a shorted capacitor of polar (Pca21) Hf0.5Zr0.5O2 (111) between Ru(0001) electrodes, 6 cation planes thick, ordered alloy, hcp Ru strained to fit the film, abrupt single-domain model, polarization counted from cubic fluorite, with W in place of the metal of the electrode's first plane at its top interface, polarized away from the top interface | PBEsol on r2SCAN+rVV10 geometries (remark: not checked against measurements) | internal electric field along the film normal (positive along the polarization) 3.0 MV/cm
a shorted capacitor of polar (Pca21) Hf0.5Zr0.5O2 (001) between Rh(001) electrodes, 8 cation planes thick, ordered alloy, fcc Rh strained to fit the film, abrupt single-domain model, polarization counted from cubic fluorite | r2SCAN+rVV10 (remark: not checked against measurements; the electrode is strained by up to 6.2%; an electrode reconstructed) | internal electric field along the film normal (positive along the polarization) 3.8 MV/cm
ferroelectric Pca2_1 HfO2(001) film sandwiched between W(110) electrodes under short-circuit conditions, 8 cation planes thick, bcc W strained to fit the film, abrupt single-domain model, polarization counted from cubic fluorite, with 1/2 O removed for each outermost cation at its top interface, polarized away from the top interface | LDA on r2SCAN+rVV10 geometries (remark: not checked against measurements) | internal electric field along the film normal (positive along the polarization) 2.9 MV/cm
ferroelectric Pca2_1 ZrO2(111) film sandwiched between Ru(0001) electrodes under short-circuit conditions, 6 cation planes thick, hcp Ru strained to fit the film, abrupt single-domain model, polarization counted from cubic fluorite, with 1/2 O added for each outermost cation at its top interface, polarized away from the top interface | LDA on r2SCAN+rVV10 geometries (remark: not checked against measurements) | internal electric field along the film normal (positive along the polarization) -1.2 MV/cm
a shorted capacitor of wurtzite Al0.67Sc0.33N (0001) between Mo(110) electrodes, 8 cation planes thick, ordered alloy with zigzag chains of the rarer cation, bcc Mo strained to fit the film, abrupt single-domain model, with 1/3 N added for each outermost cation at its top interface, polarized toward the top interface | RPBE on r2SCAN+rVV10 geometries (remark: not checked against measurements) | internal electric field along the film normal (positive along the polarization) 2.9 MV/cm
Pca2_1 Hf0.5Zr0.5O2(111) ferroelectric capacitor with Pt(111) electrodes under short-circuit boundary conditions, 8 cation layers thick, ordered alloy, fcc Pt strained to match the film, abrupt interfaces, single domain, polarization relative to cubic fluorite | PBEsol on r2SCAN+rVV10 geometries (remark: not checked against measurements; an electrode reconstructed) | internal electric field along the film normal (positive along the polarization) -0.1 MV/cm
a shorted capacitor of polar (Pca21) Hf0.5Zr0.5O2 (001) between Mo(110) electrodes, 8 cation planes thick, ordered alloy, bcc Mo strained to fit the film, abrupt single-domain model, polarization counted from cubic fluorite, with 1 O added for each outermost cation at its top interface, polarized away from the top interface | r2SCAN+rVV10 (remark: not checked against measurements) | internal electric field along the film normal (positive along the polarization) -2.4 MV/cm
a shorted capacitor of tetragonal (P42/nmc) Hf0.5Zr0.5O2 (100) between O-ended RuO2(100) electrodes, 8 cation planes thick, ordered alloy, clamped to the polar phase's lattice, pseudocubic indices, fourfold axis in the plane along the polar phase's long axis, rutile RuO2 strained to fit the film, abrupt single-domain model | TASK on r2SCAN+rVV10 geometries (remark: not checked against measurements; an electrode reconstructed) | electric field across the film thickness (magnitude) 0.2 MV/cm
a shorted capacitor of polar (Pca21) HfO2 (111) between Ru(0001) electrodes, 6 cation planes thick, hcp Ru strained to fit the film, abrupt single-domain model, polarization counted from cubic fluorite, with 1/2 N added for each outermost cation at its top interface, polarized toward the top interface | RPBE on r2SCAN+rVV10 geometries (remark: not checked against measurements) | internal electric field along the film normal (positive along the polarization) 2.2 MV/cm
polar Pca2_1 Hf0.5Zr0.5O2(001) slab between the N faces of two TiN(111) electrodes shorted together, 8 cation planes (ordered alloy), rock-salt TiN under strain to fit the film, abrupt single-domain interfaces, polarization taken relative to cubic fluorite, top interface missing 1/2 O per outermost cation, polarized away from the top interface | PBEsol on r2SCAN+rVV10 geometries (remark: not checked against measurements) | internal electric field along the film normal (positive along the polarization) 10.1 MV/cm
ferroelectric Pca2_1 ZrO2(001) film sandwiched between Mo(110) electrodes under short-circuit conditions, 8 cation planes thick, bcc Mo strained to fit the film, abrupt single-domain model, polarization counted from cubic fluorite, with 1 O removed for each outermost cation at its top interface, polarized away from the top interface | RPBE on r2SCAN+rVV10 geometries (remark: not checked against measurements) | internal electric field along the film normal (positive along the polarization) 1.1 MV/cm
a shorted capacitor of polar (Pca21) Hf0.5Zr0.5O2 (001) between W(110) electrodes, 8 cation planes thick, ordered alloy, bcc W strained to fit the film, abrupt single-domain model, polarization counted from cubic fluorite, with 1/2 O removed and 1/2 F added for each outermost cation at its top interface, polarized away from the top interface | RPBE on r2SCAN+rVV10 geometries (remark: not checked against measurements) | internal electric field along the film normal (positive along the polarization) 3.8 MV/cm
shorted capacitor of wurtzite Al0.67Sc0.33N (0001) on Mo(110) and under Ti-ended TiN(111), 8 cation planes thick, ordered alloy with zigzag chains of the rarer cation, bcc Mo and rock-salt TiN strained to fit the film, abrupt single-domain model, polarized away from the top interface | PBEsol on r2SCAN+rVV10 geometries (remark: not checked against measurements; the top electrode is strained by up to 5.6%) | internal electric field along the film normal (positive along the polarization) 3.9 MV/cm
polar Pca2_1 HfO2(001) slab between the N faces of two WN(0001) electrodes shorted together, 8 cation layers, mismatch taken up by straining the NiAs-type WN, abrupt interfaces, no domain walls, P = 0 taken at cubic fluorite | PBEsol on r2SCAN+rVV10 geometries (remark: not checked against measurements; the electrode is strained by up to 6.7%; an electrode reconstructed) | internal electric field along the film normal (positive along the polarization) 17.6 MV/cm
shorted metal/Al0.67Sc0.33N/metal structure ((0001)-oriented wurtzite film, Ru(0001) electrodes), 8 cation planes thick, ordered alloy with zigzag chains of the rarer cation, hcp Ru strained to fit the film, abrupt single-domain model, with 1 N added for each outermost cation at its top interface, polarized away from the top interface | RPBE on r2SCAN+rVV10 geometries (remark: not checked against measurements) | internal electric field along the film normal (positive along the polarization) -4.7 MV/cm
a shorted capacitor of wurtzite Al0.67Sc0.33N (0001) on Mo(110) and under Ru(0001), 8 cation planes thick, ordered alloy with zigzag chains of the rarer cation, bcc Mo and hcp Ru strained to fit the film, abrupt single-domain model, polarized away from the top interface | TASK on r2SCAN+rVV10 geometries (remark: not checked against measurements) | internal electric field along the film normal (positive along the polarization) -1.4 MV/cm
ferroelectric orthorhombic (Pca2_1) Hf0.5Zr0.5O2(001) sandwiched between short-circuited Si-terminated CoSi2(001) electrodes, 8 cation planes thick, ordered alloy, fluorite-type CoSi2 strained to fit the film, abrupt single-domain model, polarization counted from cubic fluorite, with 1/2 O added for each outermost cation at its top interface, polarized away from the top interface | RPBE on r2SCAN+rVV10 geometries (remark: not checked against measurements; the electrode is strained by up to 5.1%) | internal electric field along the film normal (positive along the polarization) -4.3 MV/cm
a shorted capacitor of polar (Pca21) ZrO2 (001) between N-ended WN(0001) electrodes, 8 cation planes thick, NiAs-type WN strained to fit the film, abrupt single-domain model, polarization counted from cubic fluorite | LDA on r2SCAN+rVV10 geometries (remark: not checked against measurements; the electrode is strained by up to 6.8%; an electrode reconstructed) | internal electric field along the film normal (positive along the polarization) 11.2 MV/cm
shorted metal/Al0.86Sc0.14N/metal structure ((0001)-oriented wurtzite film, Ti(0001) electrodes), 8 cation monolayers, zigzag-chain minority-cation order, hcp Ti epitaxially strained to the film, single-domain state | PBEsol on r2SCAN+rVV10 geometries (remark: not checked against measurements; an interface reacted) | internal electric field along the film normal (positive along the polarization) 5.7 MV/cm
polar Pca2_1 HfO2(001) slab between the Ti faces of two TiN(111) electrodes shorted together, 8 cation planes thick, rock-salt TiN strained to fit the film, abrupt single-domain model, polarization counted from cubic fluorite, with 1 O removed for each outermost cation at its top interface, polarized toward the top interface | PBEsol on r2SCAN+rVV10 geometries (remark: not checked against measurements) | internal electric field along the film normal (positive along the polarization) -3.1 MV/cm
wurtzite Al0.86Sc0.14N(0001) slab between two MoSi2(110) contacts held at equal potential, 8 cation planes thick, ordered alloy with zigzag chains of the rarer cation, tetragonal MoSi2 strained to fit the film, abrupt single-domain model | PBEsol on r2SCAN+rVV10 geometries (remark: not checked against measurements; the electrode is strained by up to 7.5%; an electrode reconstructed) | internal electric field along the film normal (positive along the polarization) 1.4 MV/cm
(001)-oriented ferroelectric BaTiO3 film (P4mm) sandwiched between short-circuited VN(001) electrodes, 16 cation planes thick, ending in TiO2 below and BaO above, rock-salt VN strained to fit the film, abrupt single-domain model, polarized away from the top interface | LDA on r2SCAN+rVV10 geometries (remark: not checked against measurements; carriers spilled into the film in r2SCAN+rVV10, so barriers and fields reflect a pinned band edge, not the interface) | internal electric field along the film normal (positive along the polarization) 1.1 MV/cm
a shorted capacitor of polar (Pca21) HfO2 (111) between Ni(111) electrodes, 6 cation planes thick, fcc Ni strained to fit the film, abrupt single-domain model, polarization counted from cubic fluorite | r2SCAN+rVV10 (remark: not checked against measurements) | internal electric field along the film normal (positive along the polarization) 0.5 MV/cm